Compound; Space group; Case; lab value; Functional; Remark; Result
trigonal Ga2BP3; P3m1; under an applied pressure of 1.5 GPa; -; MACE-MPA-0 (machine-learned potential); -; V/N 17.4 Å^3/atom
TaVCN; Pmm2; +1.5% uniaxial strain along [100]; -; DFT (r2SCAN); -; "cell length a 2.809 Å; b lattice parameter 2.903 Å; c-axis lattice parameter 9.936 Å; density 10.57 g cm⁻³; mean nearest-neighbour distance 2.159 Å; shortest center-to-vertex distance in the Ta coordination polyhedron 2.188 Å"
trigonal Sn2GeSe6; P-31m; (0001)-plane biaxial strain: -1.2%; -; DFT (LDA); without LO-TO splitting; top zone-centre optical mode 269 cm-1
A-type Lu2O3; -; (0001)-plane biaxial strain: -1.5%; unstrained Lu2O3 (Ia-3): band gap = 5.5 eV; PBE+D3; -; calculated bandgap energy 3.80 eV